Computed values

| Compound | Symmetry | Case | Theory | Remark | Substitutional energy [eV] |
|---|---|---|---|---|---|
| Ba$_2$MgRuO$_6$ | Fm$\bar{3}$m, #225 | Sn$_{\mathrm{Mg}}$, 1 in 4 | GGA-PBEsol | not the ground state | 1.58 |
| Cr3Si-type Mo$_3$Al | - | Pb$_{\mathrm{Al}}$, 1 in 8 | PET-OMAD-S (machine-learned potential) | - | 2.60 |
| Ba2Zn2O2SeTe | P3m1 | I substituting for Se, 1 in 4 | GGA-PBEsol | - | 1.28 |
| tetragonal red lead | - | Zr$_{\mathrm{Pb}}$ (6-fold site), 1 in 12 | r2SCAN meta-GGA | - | -7.62 |
| ZrTi2V3C6 | C2/m | Mo substituting for Ti, 1 in 4 | r2SCAN meta-GGA | - | 2.00 |
| SC16 GaAs | Pa-3 | N substituting for As, 1 in 16 | PET-OMat-S (machine-learned potential) | - | 0.99 |
| kesterite-type CZTSe | - | Li$_{\mathrm{Cu}}$ (site 1 of 2), 1 in 8 | HSE06 hybrid DFT | - | -1.59 |
| RhCoNiAl3 | P4mm | Pt substituting for Rh, 1 in 4 | GGA-PBEsol | - | 0.25 |
| RuIrNi$_2$Al$_4$ | R$\bar{3}$m, #166 | Pt$_{\mathrm{Ir}}$, 1 in 4 | GGA-PBEsol | - | -0.14 |
| BaPtAuAs$_2$ | Cmme, #67 | Rb$_{\mathrm{Ba}}$, 1 in 6 | OFR2 | doubtful: it includes the strain energy of another functional's geometry | 2.26 |
| Sr$_3$HfV$_2$O$_9$ | P$\bar{3}$m1, #164 | Fe$_{\mathrm{V}}$, 1 in 4 | BLYP | doubtful: it includes the strain energy of another functional's geometry | 3.48 |
| ZrSnS$_4$ | P1, #1 | Bi$_{\mathrm{Sn}}$ (site 1 of 2), 1 in 4 | r²SCAN+D3(BJ) | - | 1.10 |
| HfPdSi | Pnma, #62 | Bi$_{\mathrm{Si}}$, 1 in 8 | LDA+SOC | - | 2.70 |
| Mg2GeO4 | Fd-3m | Bi substituting for Ge, 1 in 8 | r2SCAN meta-GGA | - | 3.52 |
| Ga$_4$As$_3$Bi | C2, #5 | Al$_{\mathrm{Ga}}$ (next to 2 As and 2 Bi), 1 in 24 | r²SCAN+D4 | doubtful: it includes the strain energy of another functional's geometry | -0.10 |
| MgScZr$_2$C | P4/mmm, #123 | O$_{\mathrm{C}}$, 1 in 6 | HSE06 hybrid DFT | - | -3.89 |
| In$_4$Al$_3$Sb$_7$ | Cm, #8 | Sn$_{\mathrm{Sb}}$ (site 5 of 7), 1 in 21 | PBEsol+D3(BJ) | doubtful: it includes the strain energy of another functional's geometry | 0.62 |
| BiTeO$_4$ | P1, #1 | Sb$_{\mathrm{Bi}}$ (site 3 of 3), 1 in 8 | SG4 | doubtful: the cell isn't fully relaxed | -0.06 |
| In$_7$GaAs$_4$Sb$_4$ | Pm, #6 | P$_{\mathrm{As}}$ (site 4 of 4), 1 in 8 | r²SCAN+D3(BJ)-ATM | - | 0.07 |
| Mg2Cd3Se5 | I-4m2 | Bi substituting for Se (site 1 of 3), 1 in 25 | HSE06 hybrid DFT | doubtful: it includes the strain energy of another functional's geometry | 3.14 |
| Ta$_3$Sn | P4/mmm, #123 | As$_{\mathrm{Sn}}$, 1 in 8 | r2SCAN meta-GGA | - | -0.19 |
| δ-tungsten mononitride | - | Sr$_{\mathrm{W}}$, 1 in 18 | HSE06 hybrid DFT | - | -0.90 |
| Ca$_4$Ag$_2$InGa | R$\bar{3}$m, #166 | Zn$_{\mathrm{Ga}}$, 1 in 4 | GGA-PBEsol | - | 0.47 |
| In4Ga3AlSb8 | Pm | Zn substituting for Ga (site 1 of 3), 1 in 6 | HSE06 hybrid DFT | doubtful: it includes the strain energy of another functional's geometry | 0.51 |
| Ba$_5$Bi$_2$O$_2$ | P4/mmm, #123 | Sn$_{\mathrm{Bi}}$ (12-fold site), 1 in 8 | rev-vdW-DF2 | doubtful: it includes the strain energy of another functional's geometry | 1.21 |
| HfVF$_6$ | Fm$\bar{3}$m, #225 | Ti$_{\mathrm{V}}$, 1 in 4 | r2SCAN meta-GGA | - | 0.04 |
| MgScIrNi | F$\bar{4}$3m, #216 | Pt$_{\mathrm{Ir}}$, 1 in 8 | N12 | doubtful: it includes the strain energy of another functional's geometry | -0.64 |
| TaSn$_2$S$_4$Se$_2$ | P$\bar{3}$m1, #164 | Al$_{\mathrm{Sn}}$, 1 in 8 | r²SCAN+rVV10 | - | -1.07 |
| alpha-dicobalt silicide | - | Cu$_{\mathrm{Si}}$, 1 in 8 | MACE-MPA-0 (machine-learned potential) | - | 2.53 |
| MgYAg6 | C2/m | Ta substituting for Y, 1 in 4 | GGA-PBEsol | - | 2.35 |
| ZrPdAl5 | P4/mmm | Pt substituting for Pd, 1 in 4 | PET-OMat-S (machine-learned potential) | - | -0.65 |
| TaVW$_4$Mo$_2$ | P$\bar{4}$m2, #115 | Zr$_{\mathrm{Ta}}$, 1 in 4 | GGA-PBEsol | - | 0.62 |